* TiSi2 (Fddd), free-standing 1.85 nm thick (010) film, with a the shortest axis and c the longest, 27 atomic layers, both faces Si-terminated and cut 0.72 Å above the next Ti layer: RPBE on rescaled r2SCAN geometries N(EF) 0.467 states/(eV atom)
* acidic Si–N hydrolysis (cluster: Si(CH₃)₃-NHSiH₃, model for: SiCN, etchant: aq. H₃O⁺), associative attack at 1 molar etchant, with 3 more water molecules included explicitly: ωB97M-V/SMD//B3LYP-D4 (remark: this method missed its lab check; ωB97M-V's Si-N barriers are far below those from measured etch rates) Gibbs energy of activation at 25 °C taken as the largest increase from the reactants or any preceding minimum 32.5 kJ mol⁻¹, decadic logarithm of the Eyring–Polanyi rate per bond in s⁻¹ at 25 °C with etchant at 1 mol dm⁻³ 7.1, common logarithm of the per-bond second-order rate constant k2 in L mol⁻¹ s⁻¹ (Eyring theory, 25 °C, infinite dilution) 7.1
* gaseous FeI(CO), name: carbonyliodoiron: CCSD(T)//ωB97X-D3(BJ) (remark: not checked against measurements) first vertical ionization energy 8.39 eV, adiabatic IE 8.06 eV, AEA 1.72 eV
* GaN:Ca,Ge (8.33 and 8.33 cat%, respectively), layered hexagonal structure with the layers fixed flat, zero stress, one Ga₄₀Ca₄Ge₄N₄₈ special quasirandom structure (SQS): r2SCAN+rVV10 (remark: not checked against measurements) energy referenced to the wurtzite polymorph 421.7 meV per formula unit
* an isolated pair of neutral Ca and Cs atoms, lowest electronic state found: scalar-relativistic r2SCAN HOMO energy at 0.6 Å -3.16 eV, HOMO energy at 0.7 Å -2.74 eV, HOMO energy at 0.8 Å -2.87 eV, HOMO energy at 0.9 Å -2.99 eV, HOMO energy at 1 Å -3.32 eV, HOMO energy at 1.1 Å -3.70 eV
* a shorted capacitor of polar (Pca21) Hf0.5Zr0.5O2 (001) between Mo(110) electrodes, 8 cation planes thick, ordered alloy, bcc Mo strained to fit the film, abrupt single-domain model, polarization counted from cubic fluorite, with 1 O added for each outermost cation at its top interface, at the bottom electrode: r2SCAN+rVV10 (remark: this method missed its lab check; includes any change in the interface's bonding) ferroelectric modulation of the electron barrier height (polarisation away from minus towards the electrode) 0.18 eV, thick-film-scaled change in the interfacial barrier EC − EF on ferroelectric switching (P away from minus toward the electrode) 0.19 eV, λ_eff 0.015 Å
* atomic N adsorbed on aminated monoclinic HfO2(001), with 3.8 bridging NH2 and 3.8 bridging OH per nm², surface concentration 0.95E14 cm-2: rev-vdW-DF2//r2SCAN+rVV10 (remark: not checked against measurements; the surface is metastable, as it has a lower form; at best metastable, as a reacted form is lower in r2SCAN+rVV10; a bond of the surface opens) ΔE_ads (negative means binding) -1.91 eV, Ead referenced to 0.5 N₂ 3.24 eV
* tantalum- and nitrogen-doped tetragonal Hf₀.₅Zr₀.₅O₂ (space group P42/nmc) with Ta on 6.25% of the cation sites and N on 3.12% of the anion sites, zero stress, one Hf₁₅Zr₁₅Ta₂O₆₂N₂ special quasirandom structure (SQS): PBEsol (remark: not checked against measurements) shortest edge length of the pseudo-cubic unit cell 5.057 Å, median of the three pseudocubic lattice parameters 5.061 Å, longest pseudocubic lattice parameter 5.189 Å
* SiO₂/GaN (polar faces), N atom (bonded to 3 Ga at 1.84 Å; 0.0 Å from the defect's centre; 1.0 Å into the GaN from the interface at the N face (000-1) of GaN) at an N dangling bond (backed by three Ga) (charge -1; 1.0 Å into the GaN from the interface at the N face (000-1) of GaN) in a stack: HSE06 ΔSCF (remark: atoms' shifts narrowly missed their lab check; one small model of the interface) N 1s core-level shift (CLS) from the mean binding energy inside the GaN in the absence of the defect -1.99 eV
* reaction Ni(acac)* → Ni* + acac* on Ni(111), acac: acetylacetonate: harmonic transition-state theory on rev-vdW-DF2 (remark: this method missed its lab check on barriers) log10(kf/s⁻¹) at 200 °C 4.5, log10(kf/s⁻¹) at 300 °C 5.6, log10(kf/s⁻¹) at 400 °C 6.5, base-10 logarithm of the per-site reverse rate constant in s⁻¹ at 300 °C and unit coverages 9.9
* third intermediate in the aqueous cleavage of the Si-O bond of SiF3-OSi(OH)3 (a cluster model of SiO2) by two HF, 3 further explicit waters, etchant at 1 mol/L, its parts already together, associative path; at this point: adduct: B3LYP-D4/C-PCM Si–O distance to the leaving group 1.952 Å
* SiH₃CH₂CHCH₂* fragmentation step giving CH₂CHCH₂* + SiH₃* on a CoSi(100) slab with an Co/Si mixed termination: harmonic transition-state theory on rev-vdW-DF2 (remark: this method missed its lab check on barriers; it probably has a faster way to split) log10(kf/s⁻¹) at 200 °C 1.4, log10(kf/s⁻¹) at 300 °C 3.5, log10(kf/s⁻¹) at 400 °C 5.0, base-10 logarithm of the per-site reverse rate constant in s⁻¹ at 300 °C and unit coverages 2.0, log10 of the reactive sticking coefficient at 300 °C 0.0
* the gas-phase ion-pair formation e⁻ + ZnH(hmds) → ZnH⁻ + hmds⁺ (rearranged) + e⁻, hmds: bis(trimethylsilyl)amido: ωB97M-V//ωB97X-D3(BJ) (remark: not checked against measurements) 0 K thermochemical limit for the reaction 8.77 eV
* amorphous Si3N4 with 4.3 NH2 and 4.3 NH per nm², O atom (in C5HF6O2, which has no bond to the surface; bonded to C; accepting an H bond from N; one of 2 alike) of reacted hexafluoroacetylacetone (enol) (split into C5HF6O2 (with no bond to the surface) and H (on N)), coverage 0.86 per nm²: PBEsol ΔSCF on r2SCAN+rVV10 geometries (remark: its lab check passed, but had no case like this; one small patch, and a learned potential made the glass; the surface is metastable, as it has a lower form; other products may be lower) O 1s core ionization energy (relative to the vacuum level of the surface with no adsorbate, calibrated using one experimental peak) 535.28 eV
* AP-stacked bilayer HfS₂ along the sliding path from AbC AcB to AbC BaC, 8 GPa pressure applied perpendicular to the layers, first letter is the lowest site, anion sites in capitals: optB86b-vdW (remark: the same calculation in r2SCAN+rVV10 missed its lab check; sensitive to the choice of valence shells) Frenkel–Kontorova width of a shear-type domain wall 2.22 nm
* cubic diamond (carbon), Li_C, lowest formation energy configuration for each q: DD-r2SCAN (remark: the spin is unsure) P_min (q = +1, EF at VBM), lowest principal value of the elastic dipole tensor Pij (P > 0 for expansion) 4.9 eV, intermediate principal component of the defect elastic dipole in charge state +1, Fermi energy at the valence-band maximum, positive for a defect that expands the host 22.6 eV, elastic dipole tensor, max. principal value (q = +1, EF at VBM, > 0 for expansion) 22.6 eV
* Ti(HCl)(NH₂)Cl₃* fragmentation step giving Ti(NH₂)Cl₃* + HCl* on a TiN(100) slab with an N/Ti mixed termination: harmonic transition-state theory on RPBE//rev-vdW-DF2 (remark: freeing the products takes more than this barrier; only an estimate, as no saddle converged; a reactant or product has no intact minimum) log10(kf/s⁻¹) at 200 °C 13.0, log10(kf/s⁻¹) at 300 °C 12.9, log10(kf/s⁻¹) at 400 °C 12.8
* the product complex of the gas-phase ligand exchange AlCl3 + Al(N(CH3)2)3 → Al(N(CH3)2)Cl2 + Al(N(CH3)2)2Cl, singlet: PBE0-D3(BJ)//ωB97X-D3(BJ) (remark: not checked against measurements) H_rel (298 K, separated reactants as zero) -298.2 kJ mol⁻¹
* H interstitial near the interface of noncrystalline SiO₂ on noncrystalline InGaZnO₄ (model 2), site in a-SiO₂ at 0.4 Å from interface no. 2, bound to 1 O in the +1 state and to 1 Zn in the -1 state: HSE06 (remark: one site in one model; a metastable level; the H stays a proton, with its electrons on the stack's own atoms; its depth differs with its charge; this method missed its lab check) (0/-1) charge transition level above the a-InGaZnO₄ VBM 2.14 eV, trap depth below the conduction band of amorphous InGaZnO₄, 0/-1 transition 0.48 eV, (0/-1) charge transition level above the a-SiO₂ VBM 2.89 eV, trap depth below the conduction band of amorphous SiO₂, 0/-1 transition 4.58 eV
* amorphous phase of InGaZnO₄ (3 K/ps quench), Ga atom (bonded to 5 O; 2.37 Å from the defect) at an O vacancy holding two H (charge +2; as one H on metal and a hydroxyl; the missing O was bonded to 3 In and 1 Zn; nearest metals In at 2.1 Å, In at 2.1 Å, In at 2.6 Å, Zn at 2.7 Å and Ga at 3.2 Å): r²SCAN (remark: not checked against measurements; a learned potential made the glass; without the cell's charged background, about 0.2 eV higher per unit of positive charge; with the core hole its sign may differ) initial-state Ga 1s binding energy relative to the average for gallium in the defect-free film 0.11 eV, initial-state Ga 1s core-level binding energy shift relative to the same atom in the defect-free structure 0.11 eV
* the gas-phase dissociative ionization e⁻ + Ru(CO)3(NCMe) → Ru(CO)3⁺ + MeCN + 2 e⁻, NCMe: acetonitrile: PBE0-D3(BJ)//ωB97X-D3(BJ) (remark: not checked against measurements) 0 K thermochemical limit for the reaction 8.94 eV
* precursor complex for the gas-phase RuCl₂(CO)₃ + SiH₂ → Ru(SiH₂Cl)Cl(CO)₃ insertion, spin singlet: ωB97M-V//ωB97X-D3(BJ) (remark: not checked against measurements) H_rel (298 K, separated reactants as zero) -228.8 kJ mol⁻¹
* Si₀.₅Ge₀.₅(100) (2×1) reconstruction with one F on each atom of the dimers, etch step (*Si)SiF3 + F(g) → *Si• + SiF4(g) (F• breaking the last Si-Si back bond; once the site has reacted with 2 F2), initial coordination shell of one Si at the site: 3 F at 1.56, 1.59 and 1.60 Å, 1 Si at 2.34 Å, supercell area 1.22 nm²: RPBE//r2SCAN+rVV10 (remark: not checked against measurements; its electronic state is in doubt; one random arrangement of the alloy) reaction energy from the separated reactants to the adsorbed products, before desorption -4.72 eV, desorption energy of the product molecule -0.21 eV
* the reaction Ru(OH)F4* → RuOF4* + H* on Ru(0001): harmonic transition-state theory on r2SCAN+rVV10//rev-vdW-DF2 (remark: the same calculation in rev-vdW-DF2 missed its lab check on barriers) log10(kf/s⁻¹) at 200 °C 3.6, log10(kf/s⁻¹) at 300 °C 5.3, log10(kf/s⁻¹) at 400 °C 6.5, base-10 logarithm of the per-site reverse rate constant in s⁻¹ at 300 °C and unit coverages 3.2
* a-Al₂O₃ with an OH site density of 7.2 sites/nm², tetrakis(dimethylamido)hafnium adsorbed on a full inhibitor layer of aniline (bound by aniline + OH* → C6H6N* + H2O; 4.5 per nm²), less one molecule per cell,, surface cell area 1.11 nm²: transition-state theory on r2SCAN+rVV10 (remark: not checked against measurements; one patch of a glass that a learned potential made; the slab has a lower form; with estimated vibrations) Arrhenius activation energy of molecular desorption at 250 °C 0.64 eV, log10(A_des / s⁻¹) for molecular desorption at 250 °C 19.1, log10(k_des/s⁻¹) for molecular desorption at 150 °C 11.4, log10(k_des/s⁻¹) for molecular desorption at 250 °C 12.9
* Si(100)-(2×1):Cl with one Cl per dimer Si atom, one impact of a neutral 35 eV Ar atom, incident along the normal, on a line that passes 1.91 Å from Si 1.2 Å below the top and 0.14 Å from Si 2.5 Å below the top, slab at 0 K, depths below the host's highest atom, negative above it: r2SCAN molecular dynamics (remark: one trajectory, not a mean) potential energy gained by the system at time 1 fs -0.03 eV, potential energy gained by the system at time 6 fs 0.05 eV, potential energy gained by the system at time 11 fs 0.42 eV, potential energy gained by the system at time 16.1 fs 1.16 eV, potential energy gained by the system at time 21.2 fs 1.61 eV, potential energy gained by the system at time 26.3 fs 1.25 eV
* SiO₂/4H-SiC (polar faces), O atom (bonded to 2 Si at 1.61 to 1.67 Å with an angle of 118°; 1.7 Å from the defect's centre; 3.0 Å into the amorphous SiO2 from the interface at the Si face (0001) of 4H-SiC) at a Si dangling bond (backed by three O) (charge 0; spin moment 1 μB; 4.6 Å into the amorphous SiO2 from the interface at the Si face (0001) of 4H-SiC) in a stack: PBEsol ΔSCF on HSE06 geometries (remark: atoms' shifts narrowly missed their lab check; one small model of the interface) oxygen 1s chemical shift excluding final-state screening, referred to the average photoemission line inside the amorphous SiO₂ film without the defect 0.09 eV, final-state contribution to the O 1s core-level shift relative to the mean line inside defect-free amorphous SiO₂ -0.43 eV
* intermediate in the aqueous cleavage of the Hf-N bond of Hf(OH)3-NHHf(OH)3 (a cluster model of the oxidised surface of a nitride of Hf) by HCl, 3 further explicit waters, etchant at 1 mol/L, its parts already together, a path on which the metal first binds the new group; at this point: with the bond whole and a new group other than water on the metal: B3LYP-D4/C-PCM Hf–N distance to the leaving group 2.254 Å, d(Hf–Cl) of the new bond 2.564 Å, ∠(new ligand–central atom–leaving group) 170 degrees
* amorphous mixed oxide of indium, gallium and zinc in the atomic proportions 2:2:1, Ga atom (bonded to 5 O at 1.85 to 2.07 Å), undefected host, quenched structure no. 3: r2SCAN with semicore states (remark: such values missed their lab check; a learned potential made the glass) quadrupole interaction constant C_Q of the ⁷¹Ga nucleus -16.2 MHz
* zinc blende boron nitride, V_N–O_N pair, charge 0, atom: O with 3 B at 1.52 to 1.53 Å, part of the defect: HSE06 ΔSCF on r2SCAN geometries (remark: such values missed their lab check) O 1s XPS chemical shift vs. O on the N site (q = +1) -1.69 eV
* amorphous mixed oxide of indium, gallium and zinc in the atomic proportions 1:3:2, In atom (bonded to 6 O at 2.05 to 2.39 Å), undefected host, quenched structure no. 2: HSE06 on r2SCAN geometries (remark: such values missed their lab check, which had only other elements; a learned potential made the glass) indium-115 quadrupolar coupling C_Q -315 MHz
* the first intermediate in the aqueous cleavage of the Si-O bond of Si(CH2Cl)(OH)2-OSiH3 (a cluster model of a low-k film or a silane's monolayer) by water, 3 further explicit waters, in pure water, associative path; at this point: adduct: ωB97M-V/SMD//B3LYP-D4 bond order (Wiberg) of the Si–O linkage to the departing fragment 0.53, IAO charge on the central Si atom 1.77 e, partial charge on the leaving oxygen from intrinsic atomic orbital analysis -1.04 e